r2SCAN ΔSCF on r2SCAN+rVV10 geometries predicts that a surface Ni atom (bonded to 4 Si, and to Cl of the adsorbate; 0.2 Å above the adsorbate-free surface's top heavy atom) beside reacted SiH2Cl2 (split into ClH2Si (on Ni and Si) and Cl (on Si)) on bare Pnma-NiSi(010) (shortest cell edge along b) (adsorbate coverage of 0.89 per nm²) (remark: its lab check passed, but had no case like this; the thin slab distorts; the surface is metastable, as it has a lower form; its calibration, in a metal, may not carry over; other products may be lower) has a Ni 2p3/2 binding energy (referenced to the Fermi level, calibrated to one measured line) of 852.81 eV.
RPBE ΔSCF on r2SCAN+rVV10 geometries gives a surface Ni atom (bonded to 6 Al and 4 Ni, and to C of the adsorbate; 0.1 Å below the adsorbate-free surface's top heavy atom) beside reacted acetic acid (split into C2H3O (on Al and Ni) and OH (on Al and Ni)) on clean NiAl(110) surface (adsorbate coverage of 1.08 per nm²) (remark: its lab check passed, but had no case like this; other products may be lower) a Ni 2p3/2 binding energy (referenced to the Fermi level, calibrated to one measured line) of 853.45 eV and a Ni 2p3/2 core-level shift with respect to the substrate line of 0.58 eV.